DFT results

Task: estimate the RPBE result for a (110)-oriented surface of orthorhombic RuB2.
Answer: adsorption energy of H by RPBE -0.45 eV

Q: What does G0W0 with spin-orbit coupling give for Be1 Cd3 Te4 (space group No. 121)?
A: The computed band gap is 2.09 eV.

Task: estimate the r2SCAN result for a (0001)-oriented surface of Be2 Pt3 (space group No. 164).
Answer: work function 4.92 eV

Q: What does RPBE give for a (0001)-oriented surface of Ge1 Mn1 Pd1 (space group No. 189)?
A: The adsorption energy of OH by RPBE is -1.01 eV.

Q: What does r2SCAN give for Ba2Ga3Ge (space group Fmmm)?
A: The bulk modulus is 45 GPa.

Q: What does r2SCAN+rVV10 give for Ga2 Ni1 Te4 (space group No. 164)?
A: The shear modulus is 20 GPa and the Young's modulus is 50 GPa.

Task: estimate the r2SCAN+rVV10 result for Co3Pt7 (space group C2/m).
Answer: bulk modulus 253 GPa

Q: What does r2SCAN+rVV10 give for Ba1 P2 Sn2 (space group No. 166)?
A: The computed band gap is 0.06 eV.

Task: estimate the r2SCAN+rVV10 result for Cu2 Ge1 Te4 Zn1 (space group No. 82).
Answer: formation energy -0.21 eV per atom

Q: What does r2SCAN give for In2 N4 Si1 Zn1 (space group No. 121)?
A: The volume is 12.7 Å³ per atom.

Task: estimate the HSE06 result for B2 Ge1 Ni1 O6 (space group No. 148).
Answer: computed least direct gap 5.86 eV, density 4.82 g/cm³ and energy above competing phases 3 meV/atom

Q: What does RPBE give for a (102)-oriented surface of Ag1 In1 Mg2 Te4 (space group No. 121)?
A: The adsorption energy of H by RPBE is 0.89 eV.

Task: estimate the r2SCAN result for KBaAg2Po4 (space group I4mm).
Answer: formation energy -0.74 eV per atom

Q: What does HSE06 with spin-orbit coupling give for Bi3Te2S (space group P-3m1)?
A: The separation of the Weyl points nearest the Fermi level by HSE06 is 0.00 Å⁻¹ and the log10 of the conduction electrons per cm³ at 300 K by HSE06 is 19.3.

Task: estimate the r2SCAN+rVV10 result for the (110) surface of Hg2Ru2O7 (space group Fd-3m).
Answer: surface energy 1.27 J/m²

Q: What does an estimate of Ce³⁺'s light (r2SCAN+U ΔSCF and a learned potential's force constants) give for Br4 Rb2 Sr1 (space group No. 64) (remark: in a strongly distorted host)?
A: The estimated Stokes shift of Ce³⁺ is 0.18 eV and the estimated width of each of Ce³⁺'s two emission bands at 300 K is 163 meV.